Calculations on the gas-phase dissociative electron attachment e⁻ + MnCp(OH) → Mn(OH) + Cp⁻ with B2GP-PLYP-D3(BJ)//ωB97X-D3(BJ) (remark: not checked against measurements) yield an E_th (thermochemical, 0 K) of 1.46 eV. Calculations on the step Sc(CH3C(O)CHC(CH2)O)* → Sc* + CH3C(O)CHC(CH2)O* on the Al/Sc-terminated Al3Sc(111) surface with optB88-vdW//rev-vdW-DF2 (remark: this method puts whole depositions too far uphill) yield a ΔE_rxn (species adsorbed separately) of 1.28 eV. Calculations on a substitutional Pt impurity at the Zr site (Pt_Zr) in monoclinic zirconium(IV) oxide (charge 0, atom: O with 3 Zr at 2.07 to 2.13 Å, 2.9 Å from the defect) with r²SCAN ΔSCF (remark: such values missed their lab check) yield an O 1s XPS chemical shift vs. the equivalent site in the defect-free crystal of -0.66 eV, an O 1s core-level shift with respect to the site-averaged pristine bulk value of -0.44 eV, an initial-state term of ΔE_B(O 1s) (defective minus perfect crystal, same site) of -0.65 eV and a final-state term of the O 1s CLS (referenced to the equivalent site in the defect-free bulk) of -0.01 eV. Calculations on H2 adsorbed on a full inhibitor layer of benzotriazole (bound by benzotriazole + OH* → C6H4N3* + H2O; 2.1 per nm²) on non-crystalline SiO2 with 4.1 surface OH groups per square nanometer (1.45 nm² periodic slab model) with HSE06-D3(BJ)//r²SCAN+rVV10 (remark: r2SCAN+rVV10 missed its lab check on layers' densities and losses; one patch of a glass that a learned potential made; the slab has a lower form) yield a molecular adsorption energy (negative if bound) of -0.08 eV. Calculations on gaseous SiClI3 (10 Pa partial pressure, N2 buffer gas at 100 Pa) with unimolecular rate theory on CCSD(T)//PBE0-D3(BJ) (remark: the same calculation in ωB97M-V missed its lab check on main-group rates) yield a decadic logarithm of the maximum total rate coefficient for single-step unimolecular decomposition in s⁻¹ at 100 °C of -22.5, a decadic logarithm of the maximum total rate coefficient for single-step unimolecular decomposition in s⁻¹ at 200 °C of -14.8, a decadic logarithm of the maximum total rate coefficient for single-step unimolecular decomposition in s⁻¹ at 300 °C of -9.9, a decadic logarithm of the maximum total rate coefficient for single-step unimolecular decomposition in s⁻¹ at 400 °C of -6.5 and a lower-limit temperature for total one-step unimolecular decomposition at 0.01 s⁻¹ of 620 °C. Calculations on CH3CH2OH* → CH3CHOH* + H* on Mo(110) precovered with 1.8 CH2CHCHCH2/nm² (periodic surface cell of 1.12 square nanometres) with harmonic transition-state theory on rev-vdW-DF2 (remark: this method missed its lab check on clean surfaces' barriers; any barrier to entering the layer is left out) yield a log10 of the reactive uptake coefficient at 300 °C, excluding site blocking by the layer of -1.8. Calculations on Si vacancy in Mo3Si [Pm-3n] with DFT (PBEsol) (remark: the same calculation in r2SCAN missed its lab check on diffusion in compounds) yield a barrier height for migration of 4.47 eV, a sum of defect formation energy and migration barrier, stoichiometric crystal at 300 °C of 7.48 eV and an E_m relative to the lowest metastable minimum on the path of 3.59 eV. With RPBE//rev-vdW-DF2, we obtain for the reaction PF* → F* + P* on Mo/N-terminated β-Mo2N(001) (remark: the saddle is mainly another motion than the bond's breaking) an activation energy (E_a) relative to the adsorbed reactant state of 0.45 eV. With PBE0-D3(BJ)/SMD//B3LYP-D4, we obtain for the aqueous Si(OH)F2-OSi(OH)3 + HF2⁻ reaction (Si–O cleavage, SiO2 cluster model) (1 M etchant, 3 more waters treated explicitly, associative channel) (remark: this method missed its lab check) a Gibbs energy change ΔG for forming the prereaction complex from the separated reactants at 25 °C of -13.4 kJ mol⁻¹, a ΔG at 25 °C from the separated reactants to the first transition state (Si–F bond formation with hydrogen transfer) of 8.6 kJ mol⁻¹, a ΔG for forming the first intermediate, an adduct, from the separate reactants at 25 °C of -18.9 kJ mol⁻¹, a free energy of the Si–F bond-forming/H-transfer transition state TS2 at 25 °C relative to the reactants at infinite separation of 32.5 kJ mol⁻¹, a relative Gibbs energy of the adduct INT2 (25 °C, separated reactants as zero) of 18.5 kJ mol⁻¹ and a Gibbs energy of the third reaction intermediate (adduct) minus the summed Gibbs energies of the individual reactants at 25 °C of 3.8 kJ mol⁻¹. With r2SCAN meta-GGA, we obtain for interstitial Zn at the core of the 90° Shockley partial dislocation with Ga core atoms in gallium monoarsenide (GaAs) [F-43m, no. 216] (Burgers vector 1/6⟨112⟩, line along ⟨110⟩, glide plane (111), core structure: glide set, with the double-period reconstruction, one defect per 16.0 Å of line) a shortest interatomic distance to Zn at the core in charge state +2 of 2.4 Å, a Löwdin atomic charge of Zn at the dislocation core (defect charge state +2) of 1.28 e, a separation between the most favourable binding site and the centre of the dislocation core in charge state +2 of 1.3 Å and an excess Voronoi volume, in the undecorated dislocation core, of the lowest-energy site for defect charge +2 of 0.2 %. With PBE0-D3(BJ)/SMD//B3LYP-D4, we obtain for the aqueous cleavage of the Si-O bond of SiH(SiH3)2-OH (a cluster model of silicon) by HF with H3O⁺ (reactants plus 3 explicit H2O, preformed etchant complex conc. 1 M, associative mechanism) (remark: this method missed its lab check; no saddle was found, so a constrained structure stands in for it) a Gibbs energy at 25 °C of the second transition state, where the silicon–oxygen bond breaks, referenced to infinitely separated reactants of 36.4 kJ mol⁻¹. Calculations on an O atom (bonded to 3 In and 1 Zn; to 2 In and 1 Zn without the defect; 3.22 Å from the defect) at interstitial H (charge -1; as H on metal; nearest metals Zn at 1.7 Å, In at 1.8 Å, Zn at 2.9 Å, In at 3.2 Å and Ga at 3.3 Å) in amorphous InGaZnO4 with a low mass density of 4.75 g cm⁻³ with r2SCAN meta-GGA (remark: not checked against measurements; a learned potential made the glass; usually not the lowest form at this charge; without the cell's charged background, about 0.2 eV higher per unit of positive charge; with the core hole its sign may differ) yield an initial-state O 1s core-level binding energy shift relative to the O average in the defect-free film of -0.28 eV and an O 1s binding energy shift in the initial-state approximation, relative to the same atom without the defect of 0.31 eV.